Within PBEsol on HSE06 geometries, the complex formed by aluminum-site gallium and nitrogen-site carbon in aluminum nitride (charge 0, spin 1/2, about C1 symmetry, nucleus: N with 4 Al at 1.89 to 1.92 Å, 3.01 Å from the atom with the most spin) is found to have an isotropic ¹⁴N hfcc of 5.11 MHz, a ¹⁴N anisotropic hyperfine constant b (A∥ = a + 2b) of 3.52 MHz, a C_Q(¹⁴N) of 0.38 MHz and a Voronoi spin population of the atom of 0.068 electrons.